amorphous HfO2 with 6.7 F per nm², Br atom (bonded to Hf of the surface) of reacted HBr (split into Br (on Hf) and H (on O)), coverage 0.84 per nm² / r2SCAN+rVV10 (remark: one small patch, and a learned potential made the glass; the surface is metastable, as it has a lower form; other products may be lower) / r(Br_ads–Hf_surf): 2.62 Å / perpendicular height above the outermost heavy atom of the adsorbate-free substrate: -1.1 Å